Computed values

* tetragonal ScKRb₂F₆: r2SCAN optical dielectric constant 2.06, lowest optic-mode frequency ω_opt,min 18 1/cm, highest zone-centre vibrational frequency including the LO shift 544 1/cm, refractive index for light polarised along the slowest principal axis 1.44, max. principal BEC of Sc 3.36 e
* Cs₂SiSb₂ in Ibam, orthorhombic: r2SCAN optical dielectric constant 6.35
* Hg₂Zn₃C₄N₄Cl₂ in Cm, monoclinic: r2SCAN optical dielectric constant 2.78
* Li₂BrO₄Cl in Cm, monoclinic: r2SCAN optical dielectric constant 2.63
* copper tantalum nitride (CuTaN₂) in P2₁/m, monoclinic: PBEsol optical dielectric constant 13.40, lowest zone-center optical phonon frequency 80 1/cm, highest zone-centre vibrational frequency including the LO shift 780 1/cm, mean infrared-active phonon frequency 179 1/cm
* Rb2CaCl4 in I4/mmm: r2SCAN optical dielectric constant 2.40
* LaBN2 in Cmc21: r2SCAN optical dielectric constant 6.19, lowest zone-center optical phonon frequency 41 1/cm, highest zone-centre vibrational frequency including the LO shift 1318 1/cm, mean infrared-active phonon frequency 186 1/cm
* Ti₈Nd₆O₂₅ in P1̄, triclinic: r2SCAN optical dielectric constant 5.38, lowest zone-center optical phonon frequency 28 1/cm, highest zone-centre vibrational frequency including the LO shift 1036 1/cm, mean infrared-active phonon frequency 174 1/cm
* Na₇H₂P₃O₁₂ in Pmn2₁, orthorhombic: r2SCAN optical dielectric constant 2.17, lowest zone-center optical phonon frequency -62 1/cm, highest zone-centre vibrational frequency including the LO shift 3235 1/cm
* Na₃SeO₃F in R3m, rhombohedral: r2SCAN optical dielectric constant 2.33, lowest zone-center optical phonon frequency 123 1/cm, highest zone-centre vibrational frequency including the LO shift 835 1/cm, mean infrared-active phonon frequency 197 1/cm
* fergusonite yttrium niobate: r2SCAN optical dielectric constant 4.47, lowest zone-center optical phonon frequency 131 1/cm, highest zone-centre vibrational frequency including the LO shift 845 1/cm, mean infrared-active phonon frequency 194 1/cm
* AgYS₂ in I4₁md, tetragonal: r2SCAN optical dielectric constant 6.84, lowest optic-mode frequency ω_opt,min 5 1/cm, highest zone-centre vibrational frequency including the LO shift 345 1/cm, vibrational frequency of silver moving in phase with its own copies 48 1/cm
* Sc₂Cu₂Ba₃O₅S₂ in I4/mmm, tetragonal: r2SCAN optical dielectric constant 5.36, lowest optic-mode frequency ω_opt,min 44 1/cm, highest zone-centre vibrational frequency including the LO shift 771 1/cm
* CsLiCl2 in P4/nmm: r2SCAN optical dielectric constant 2.54, lowest zone-center optical phonon frequency 33 1/cm, highest zone-centre vibrational frequency including the LO shift 409 1/cm, mean infrared-active phonon frequency 98 1/cm
* AlScZnO₄ in R3m, rhombohedral: r2SCAN optical dielectric constant 3.76, lowest optic-mode frequency ω_opt,min 112 1/cm, highest zone-centre vibrational frequency including the LO shift 778 1/cm, refractive index for light polarised along the slowest principal axis 1.96, max. principal BEC of Sc 4.18 e
* Ba2YPaO6 in Fm-3m: r2SCAN optical dielectric constant 4.05, lowest zone-center optical phonon frequency -152 1/cm, highest zone-centre vibrational frequency including the LO shift 783 1/cm
* benitoite-type TiBaSi₃O₉: r2SCAN optical dielectric constant 3.13, lowest zone-center optical phonon frequency 69 1/cm, highest zone-centre vibrational frequency including the LO shift 1135 1/cm, mean infrared-active phonon frequency 145 1/cm
* Ba3(PO4)2 in R-3m: r2SCAN optical dielectric constant 3.11, lowest zone-center optical phonon frequency 67 1/cm, highest zone-centre vibrational frequency including the LO shift 1113 1/cm
* MoWLu₂N₆ in Pc, monoclinic: r2SCAN optical dielectric constant 12.00
* Cd₂LiBrCl₄ in P3̄m1, trigonal: r2SCAN optical dielectric constant 3.19
* RhCuRb₂Br₆ in P3̄m1, trigonal: r2SCAN optical dielectric constant 4.98
* Pb₂KBr₅ in I4/mcm, tetragonal: r2SCAN optical dielectric constant 4.63
* orthorhombic iron ditelluride: r2SCAN optical dielectric constant 20.03, lowest optic-mode frequency ω_opt,min 116 1/cm, highest zone-centre vibrational frequency including the LO shift 307 1/cm, mean Born effective charge Z* of iron -4.88 e, refractive index for light polarised along the slowest principal axis 4.75
* zirconium nitride bromide (ZrNBr) in Pmmn, orthorhombic: r2SCAN optical dielectric constant 5.18